Calculated properties

According to HSE, a stack of Al2O3 on GaN(0001) (GaN/Al₂O₃ interface no. 2, GaN (000-1) N-face) (remark: one small model of the interface; this method missed its lab check) has a VBO (VBM of GaN minus VBM of amorphous Al₂O₃) of 1.44 eV and a conduction band offset, EC(a-Al₂O₃) − EC(GaN) of 0.79 eV.

According to TASK, a stack of HfO2 on GaN(0001) (GaN/HfO₂ interface no. 2, GaN (000-1) N-face) (remark: one small model of the interface; the same calculation in HSE06 missed its lab check) has a VBO (VBM of GaN minus VBM of amorphous HfO₂) of 0.56 eV and a conduction band offset, EC(a-HfO₂) − EC(GaN) of 1.65 eV.

At the TASK level, a stack of SiO2 on Si(001) under 1.5% biaxial compression (at interface 2) (remark: one small model of the interface; the same calculation in HSE06 missed its lab check) shows a valence band edge of Si relative to that of amorphous SiO₂ of 3.94 eV and a conduction band offset, EC(a-SiO₂) − EC(Si) of 3.75 eV.

At the r²SCAN level, a stack of GeO2 on Ge(111) (interface 1) (remark: one small model of the interface; the same calculation in HSE06 missed its lab check) shows a valence band edge of Ge relative to that of amorphous GeO₂ of 2.64 eV and a conduction band offset, EC(a-GeO₂) − EC(Ge) of 1.04 eV.